Calculated properties

uncovered Mo(110) vs. NH2/NH-terminated amorphous Si3N4 (4.3 and 4.3 per nm² respectively), initial uptake of MoCl5 after the inhibitor ethanol (100 Pa; a full layer wherever it stays), p_precursor = 10 Pa
functional: transition-state theory on rev-vdW-DF2//r²SCAN+rVV10 (no better than guessing on published processes)
remark: this method missed its lab check on sticking probabilities; first steps on ideal surfaces, not a film's selectivity; one patch of a glass that a learned potential made; the limits are for a further step that takes 1 s or no time; the slab has a lower form; this approach missed its lab check on selectivity; uptake on Mo(110) is rough; uptake on Si3N4 is rough
minimum log10 ratio of the uptake rate on Mo(110) to that on Si3N4 at 550 °C: 0.3
upper bound on log10 of the uptake-rate ratio, Mo(110) to Si3N4, at 550 °C: 1.4